According to transition-state theory on optB88-vdW//r2SCAN+rVV10, the reaction F* + HfCp(NMe2)3 → NMe2* + Hf(C5H5)F(NMe2)2 (HfCp(NMe2)3 = (cyclopentadienyl)tris(dimethylamido)hafnium) on TiN(111):F (one F in each N site of the next layer to grow) (0.93 nm² cell, gas at 10 Pa) (remark: r2SCAN+rVV10 missed its lab check on sticking probabilities; a lower path may exist; a structure isn't fully relaxed; crowded by its periodic images) has a log10 of the net rate per site in s⁻¹ at 150 °C, ignoring competing reactions of -26.3, a log10 of the net rate per site in s⁻¹ at 250 °C, ignoring competing reactions of -22.4, a log10 of the net rate per site in s⁻¹ at 350 °C, ignoring competing reactions of -19.7 and a log10 of the net rate per site in s⁻¹ at 450 °C, ignoring competing reactions of -17.7.
According to r2SCAN+rVV10, the reaction Hf(NMe2)4 → C8H23HfN4* + H* (by C-H scission; Hf(NMe2)4 = tetrakis(dimethylamido)hafnium) at a full inhibitor layer of benzoic acid (bound by PhCOOH → C7H5O2* + ½ H2; 2.0 per nm²), less one molecule per cell, on clean tungsten (110) surface (1.48 nm² cell) has a d$_{TS}$(C–H), reacting atoms of 1.49 Å, a d$_{TS}$(H–W), reacting atoms of 1.80 Å and a d$_{TS}$(C–W), reacting atoms of 2.36 Å.
According to transition-state theory on optB88-vdW//r2SCAN+rVV10, the reaction HfCl4 → HfCl3* + Cl* at a full inhibitor layer of 1-octanethiol (bound by OctSH → C8H17S* + ½ H2; 5.7 per nm²) on clean ruthenium (0001) surface (1.57 nm² cell, gas at 10 Pa) (remark: not checked against measurements; from a constrained structure, not a true saddle; the top may be a constrained point on the way into the layer; with estimated vibrations) has a log k (base 10, k in s⁻¹) for the surface reaction from the adsorbed state at 250 °C of -19.4.
At the transition-state theory on r2SCAN+rVV10 (no better than guessing on published processes) level, the initial uptake of MoO2Cl2 with no inhibitor on bare NiSi(010), in the setting Pnma, whose b is the shortest axis versus amorphous HfO2 with 6.7 OH per nm² (precursor at 10 Pa) (remark: this method missed its lab check on sticking probabilities; first steps on ideal surfaces, not a film's selectivity; one patch of a glass that a learned potential made; the slab has a lower form; this approach missed its lab check on selectivity; uptake on NiSi(010) may be too high) shows a decades of uptake selectivity, NiSi(010) over HfO$_2$, at 250 °C of 0.0, a decades of uptake selectivity, NiSi(010) over HfO$_2$, at 400 °C of 0.0 and a decades of uptake selectivity, NiSi(010) over HfO$_2$, at 550 °C of 0.0.
According to r2SCAN+rVV10, the reaction Ru(EtCp)2 → C14H17Ru* + H* (by C-H scission; Ru(EtCp)2 = bis(ethylcyclopentadienyl)ruthenium) on NiAl(110) (clean surface) (0.92 nm² cell) (remark: crowded by its periodic images) has a d$_{TS}$(C–H) of the bond cleaved in the reaction of 1.69 Å, a lower bound on the saddle-point imaginary frequency of 666 cm⁻¹ and a zero-point correction to the activation energy measured from the separated reactants of -0.21 eV.
At the r2SCAN+rVV10 level, Ge2H6 adsorbed on amorphous HfO$_2$ with 6.7 OH/nm² (1.19 nm² cell) (remark: one patch of a glass that a learned potential made) shows a Δμ$_z$ of the cell on adsorption, with z along the outward normal and positive meaning positive end outward of 0.05 e Å, a ΔE$_{ZPE}$ of adsorption of 0.02 eV and a ΔS$_{ads}$ (harmonic, 250 °C, 1 bar) of -141 J/(mol K).
According to optB88-vdW//r2SCAN+rVV10, bis(N,N'-diisopropylacetamidinato)manganese adsorbed on amorphous SiO$_2$ with 4.1 OH/nm² (1.45 nm² cell) (remark: not checked against measurements; one patch of a glass that a learned potential made; the slab has a lower form) has a molecular ΔE$_{ads}$ (negative for binding) of -2.07 eV.
According to transition-state theory on optB88-vdW//r2SCAN+rVV10, the reaction [C6H6N]* + Ru(tmm)(CO)3 → [C6H6N]Ru(tmm)(CO)2* + CO (Ru(tmm)(CO)3 = tricarbonyl(trimethylenemethane)ruthenium) at a full inhibitor layer of aniline (bound by aniline → C6H6N* + ½ H2; 3.0 per nm²), less one molecule per cell, on clean rhodium (111) surface (0.99 nm² cell, gas at 10 Pa) (remark: not checked against measurements; from a constrained structure, not a true saddle; its electronic state is in doubt; r2SCAN+rVV10's magnetism here may be an artefact; with estimated vibrations) has an Arrhenius parameter E$_a$ for the rate constant from the adsorbed state at 250 °C of 0.32 eV, a log k (base 10, k in s⁻¹) for the surface reaction from the adsorbed state at 250 °C of 8.3, a log10(k$_{rev}$/s⁻¹) at 250 °C of 1.5 and a base-10 logarithm of the per-site forward rate in s⁻¹ at 250 °C, assuming no reverse reaction of 2.0.
At the HSE06-D3(BJ)//r2SCAN+rVV10 level, the reaction Si-H* + Ru(tmm)(CO)3 → Si-Ru(CO)3(tmm·H)* (Ru(tmm)(CO)3 = tricarbonyl(trimethylenemethane)ruthenium) at a full inhibitor layer of butanethiol (bound by BuSH + NH2* → C4H9S* + NH3; 3.4 per nm²), less one molecule per cell, on dimerized Si(100)-(2×1) slab bearing one NH$_2$ per dimer along one side of the row and one H per dimer along the other (1.18 nm² cell) (remark: not checked against measurements; its electronic state is in doubt) shows a ΔE‡ relative to the separated reactants of 1.12 eV, an E$_a$ from the adsorbed state of 1.72 eV and an inhibitor-induced shift in transition-state energy (inhibited minus uninhibited surface, each at its best site) of -0.07 eV.
According to transition-state theory on optB88-vdW//r2SCAN+rVV10, the reaction Ru(PhEt)(Et-chd) → Ru(PhEt)* + Et-chd* (Ru(PhEt)(Et-chd) = (1-ethyl-1,4-cyclohexadiene)(ethylbenzene)ruthenium) on bare Co(0001) (1.47 nm² cell, gas at 10 Pa) (remark: r2SCAN+rVV10 missed its lab check on sticking probabilities; crowded by its periodic images; from a constrained structure, not a true saddle; the adsorbed molecule has a nearly broken bond; with estimated vibrations) has a log10 of the net rate per site in s⁻¹ at 150 °C, ignoring competing reactions of 2.7, a log10 of the net rate per site in s⁻¹ at 250 °C, ignoring competing reactions of 4.1, a log10 of the net rate per site in s⁻¹ at 350 °C, ignoring competing reactions of 4.1 and a log10 of the net rate per site in s⁻¹ at 450 °C, ignoring competing reactions of 4.0.
According to r2SCAN+rVV10, (benzene)(1,3-cyclohexadiene)ruthenium adsorbed on clean copper (111) surface (0.88 nm² cell) has a shortest distance from the molecule's C to the surface's Cu of 2.81 Å and a Bader net charge of the adsorbate of 0.05 e.
According to transition-state theory on r2SCAN+rVV10, tricarbonyl(trimethylenemethane)ruthenium adsorbed on a full inhibitor layer of butanethiol (bound by BuSH → C4H9S* + H*; 2.5 per nm²), less one molecule per cell, on TiC(100) (clean surface) (1.21 nm² cell, gas at 10 Pa) (remark: not checked against measurements; with estimated vibrations) has a log10 of the equilibrium fractional coverage by the intact molecule at 250 °C, ignoring reactions of -0.8.
At the transition-state theory on rev-vdW-DF2//r2SCAN+rVV10 level, the reaction MoF6 → MoF5* + F* at a full inhibitor layer of (dimethylamino)trimethylsilane (bound by SiMe3(NMe2) + H* → SiC3H9* + C2H7N; 2.7 per nm²) on amorphous Al$_2$O$_3$ with 7.2 OH/nm² (1.11 nm² cell, gas at 10 Pa) (remark: not checked against measurements; one patch of a glass that a learned potential made; the slab has a lower form; with estimated vibrations) shows a log k (base 10, k in s⁻¹) for the surface reaction from the adsorbed state at 400 °C of -7.6.
According to transition-state theory on r2SCAN+rVV10, bis(ethylcyclopentadienyl)ruthenium adsorbed on bare tetragonal W2N(001), of the β-Mo2N type (1.46 nm² cell, gas at 10 Pa) (remark: not checked against measurements; crowded by its periodic images; the adsorbed molecule has a nearly broken bond; the slab has a lower form) has a log10 of the equilibrium fractional coverage by the intact molecule at 250 °C, ignoring reactions of 0.0.
According to transition-state theory on rev-vdW-DF2//r2SCAN+rVV10, the reaction MoCl5 → MoCl4* + Cl* at a full inhibitor layer of (dimethylamino)trimethylsilane (bound by SiMe3(NMe2) → SiC3H9* + C2H6N*; 1.1 per nm²), less one molecule per cell, on (2×1) oxygen-covered Mo(110) surface (½ ML in threefold sites) (1.82 nm² cell, gas at 10 Pa) (remark: not checked against measurements; an upper limit; other bonds change too; with estimated vibrations) has a log10 of the net rate per site in s⁻¹ at 250 °C, ignoring competing reactions of 4.1, a log10 of the net rate per site in s⁻¹ at 400 °C, ignoring competing reactions of 4.1 and a log10 of the net rate per site in s⁻¹ at 550 °C, ignoring competing reactions of 4.0.
At the transition-state theory on optB88-vdW//r2SCAN+rVV10 level, the reaction Hf(NMe2)4 → C8H23HfN4* + H* (by C-H scission; Hf(NMe2)4 = tetrakis(dimethylamido)hafnium) at a full inhibitor layer of butylphosphonic acid (bound by BuPO3H2 → PC4H10O3* + ½ H2; 4.8 per nm²) on clean platinum (111) surface (1.67 nm² cell, gas at 10 Pa) (remark: not checked against measurements; from a constrained structure, not a true saddle; its electronic state is in doubt; other bonds change too; the final products' energy is unknown; with estimated vibrations) shows a log10 of the net rate per site in s⁻¹ at 150 °C, ignoring competing reactions of -67.7, a log10 of the net rate per site in s⁻¹ at 250 °C, ignoring competing reactions of -55.9 and a log10 of the net rate per site in s⁻¹ at 350 °C, ignoring competing reactions of -47.9.
According to transition-state theory on rev-vdW-DF2//r2SCAN+rVV10, the reaction Ru(acac)2* + H2 → RuH(acac)* + Hacac on amorphous WO3 with 4.1 OH per nm² (a model of tungsten's native oxide), carrying the product of O-H* + Ru(acac)3 → O-Ru(acac)2* + Hacac (1.46 nm² cell, gas at 10 Pa) (remark: not checked against measurements; an approximate top, which may be no true saddle; an unconfirmed saddle; one patch of a glass that a learned potential made; the precursor's own reaction is doubtful; with estimated vibrations) has a log10 of the net rate per site in s⁻¹ at 150 °C, ignoring competing reactions of -14.3, a log10 of the net rate per site in s⁻¹ at 250 °C, ignoring competing reactions of -11.0, a log10 of the net rate per site in s⁻¹ at 350 °C, ignoring competing reactions of -8.7 and a log10 of the net rate per site in s⁻¹ at 450 °C, ignoring competing reactions of -7.0.
According to optB88-vdW//r2SCAN+rVV10, the reaction O-H* + Ru(tmm)(CO)3 → O-Ru(CO)3(tmm·H)* (Ru(tmm)(CO)3 = tricarbonyl(trimethylenemethane)ruthenium) at a full inhibitor layer of pyridine (bound by pyridine → pyridine*; 1.9 per nm²), less one molecule per cell, on amorphous-like RuO$_2$ layer on Ru(0001) with 3.8 surface OH per nm² (modelling Ru's native oxide) (1.57 nm² cell) (remark: not checked against measurements; from a constrained structure, not a true saddle; its electronic state is in doubt; one patch of a glass that a learned potential made; the true top may be higher) has a ΔE‡ relative to the separated reactants of -0.27 eV and an inhibitor-induced shift in transition-state energy (inhibited minus uninhibited surface, each at its best site) of -0.09 eV.
According to rev-vdW-DF2//r2SCAN+rVV10, the reaction MoO2Cl2 → MoO2Cl2* (in which the surface's Ge-Si bond parts) on hydrogen-passivated Si$_{0.5}$Ge$_{0.5}$(100)-(2×1) surface with a single H on every dimer atom (1.22 nm² cell) (remark: not checked against measurements; a structure isn't fully relaxed; one random arrangement of the alloy) has a ΔE, separated reactants → adsorbed products, annealed surface of -0.94 eV.
At the r2SCAN+rVV10 level, the reaction HfCp(NMe2)3 → C11H22HfN3* + H* (by C-H scission; HfCp(NMe2)3 = (cyclopentadienyl)tris(dimethylamido)hafnium) on bare WC(0001) with an outermost W layer (0.88 nm² cell) (remark: crowded by its periodic images) shows a Bader atomic charge of the W atom taking part in the reaction, at the transition state of 0.85 e, a Bader atomic charge of the C atom taking part in the reaction, at the transition state of 0.16 e and a Bader atomic charge of the H atom taking part in the reaction, at the transition state of -0.17 e.
According to transition-state theory on optB88-vdW//r2SCAN+rVV10, the reaction C3H9OSi* + H2O → C3H10OSi + OH* at a full inhibitor layer of (dimethylamino)trimethylsilane (bound by SiMe3(NMe2) + H* → SiC3H9* + C2H7N; 2.8 per nm²) on native cobalt oxide, modelled as wurtzite CoO(0001) with 5.7 bridging OH/nm² (1.40 nm² cell, gas at 10 Pa) (remark: r2SCAN+rVV10 missed its lab check on layers' densities and losses; a higher saddle may lie on the way; the saddle may be that of another motion; the top comes before the co-reactant splits; this method nearly closes the oxide's gap) has a log10(k$_{rev}$/s⁻¹) at 250 °C of 7.5 and a log10 of the reaction probability per impingement at T = 250 °C of -7.8.
At the transition-state theory on r2SCAN+rVV10 level, the reaction N-H* + HfCl4 → N-HfCl3* + HCl at a full inhibitor layer of phenol (bound by phenol → C6H5O* + H*; 1.7 per nm²), less one molecule per cell, on a-Si$_3$N$_4$ slab terminated by NH$_2$ (4.3 nm⁻²) and NH (4.3 nm⁻²) (1.16 nm² cell, gas at 10 Pa) (remark: not checked against measurements; its edge-sharing tetrahedra may be unusually reactive; one patch of a glass that a learned potential made; the slab has a lower form; with estimated vibrations) shows a log10 of the net rate per site in s⁻¹ at 150 °C, ignoring competing reactions of 2.9, a log10 of the net rate per site in s⁻¹ at 250 °C, ignoring competing reactions of 4.1 and a log10 of the net rate per site in s⁻¹ at 350 °C, ignoring competing reactions of 4.1.